First-principles data

Task: estimate the r2SCAN meta-GGA result for CoPt₂Ni₉ (P4/mmm, no. 123) (+0.8% uniaxial strain along [100]).
Answer: magnetization M 0.79 μB per atom

Q: What does DFT (PBEsol) give for Mn2CoGe (P4/mmm) (-1.5% biaxial strain in the (001) plane)?
A: The orbital magnetic moment of the most magnetic element is 0.019 μB, the E(ε) − E(0) is 4.903 meV per atom and the mean in-plane stress σ∥ (positive = tensile) is -4.205 GPa.

Task: estimate the HSEsol+SOC result for Ti₂TaVGe₂ (Immm, no. 71).
Answer: density of electronic states g(E) within roughly 0.2 eV on either side of the Fermi level 0.368 states/eV per atom

Task: estimate the MACE-MPA-0+D3(BJ) (machine-learned potential) result for Ta₄Ir₅Sb₅ (I4̄, no. 82).
Answer: volume per atom 20.7 Å^3/atom

Q: What does N12 give for B27 titanium monosilicide?
A: The volume per atom is 14.4 Å^3/atom.

Q: What does HSE06 hybrid DFT give for YCuSTe (R-3m) (remark: doubtful: it includes the strain energy of another functional's geometry)?
A: The formation energy per atom is -1.35 eV per atom.

Task: estimate the DFT-LDA result for Ca₂BiI (R3̄m, no. 166) (on the lattice of Sr2BiI).
Answer: electron band mass 0.16 m_e

Task: estimate the HSE06 hybrid DFT result for Mn2Rh3Ge (P-3m1) (at 9 GPa).
Answer: computed bandgap energy 0.00 eV

Q: What does HSE06 hybrid DFT give for Pb₃MgS₄ (Cmmm, no. 65)?
A: The formation energy per atom is -0.73 eV per atom.

Task: estimate the r²SCAN+D4 result for ordered Hg₀.₂₅Cd₀.₇₅Se₀.₂₅Te₀.₇₅ (Cm, no. 8) (remark: doubtful: it includes the strain energy of another functional's geometry).
Answer: formation energy per atom -0.47 eV per atom

Q: What does MS0 give for YCrRh₆ (P4/mmm, no. 123)?
A: The density of electronic states g(E) within roughly 0.2 eV on either side of the Fermi level is 0.658 states/eV per atom.

Task: estimate the r2SCAN meta-GGA result for Nb₂NiSb (P2₁/m, no. 11).
Answer: K0 170 GPa